Simulation summary

At the transition-state theory on r2SCAN+rVV10 level, the reaction PHC(CH3)3* → PH* + H* + CH2C(CH3)2(g) (β-hydride elimination; the group's β H atom goes to a surface Si atom that is three or more bonds from its site) at the two atoms of one dimer (Si-PHC(CH3)3 and Si-H) on otherwise bare Si(001)-(2×1) (2.36 nm² cell) (remark: not checked against measurements; the surface rearranged as it relaxed) shows a log10 k (k in s⁻¹) at 400 °C of 1.0, a log10 k (k in s⁻¹) at 600 °C of 3.8, a log10 k (k in s⁻¹) at 800 °C of 5.6 and a log10 k (k in s⁻¹) at 1000 °C of 6.8.

According to transition-state theory on rev-vdW-DF2//r2SCAN+rVV10, the reaction O-SiH3* + H2O2 → O-SiH2(OH)* + H2O (oxidant's insertion; following O-H* + SiH3(NiPr2) → O-SiH3* + HNiPr2; the grafted Si is bonded to one O of the surface) on α-cristobalite SiO₂(101) with 4.9 single Si-OH groups per nm² (1.63 nm² cell) (remark: not checked against measurements) has a log10 of the rate constant in s⁻¹ from an intermediate at 300 °C of -0.8 and a log10 of the rate constant in s⁻¹ from an intermediate at 400 °C of 1.0.

At the transition-state theory on rev-vdW-DF2//r2SCAN+rVV10 level, the etch step (*Si)GeCl3 → *SiCl + GeCl2(g) (GeCl2 leaving; once the site has reacted with 2 Cl2) on Si₀.₅Ge₀.₅(100) (2×1) reconstruction with one Cl on each atom of the dimers (at a site where one Ge atom starts bonded to Cl at 2.17, Cl at 2.17, Cl at 2.17, Si at 2.52 Å, 1.22 nm² cell) (remark: r2SCAN+rVV10 missed its lab check on barriers; includes the strain of a crowded layer; one random arrangement of the alloy) shows a log10 of the rate constant (s⁻¹) from an intermediate at 25 °C of 9.6, a log10 of the rate constant (s⁻¹) from an intermediate at 250 °C of 11.0 and a log10 of the rate constant (s⁻¹) from an intermediate at 600 °C of 11.8.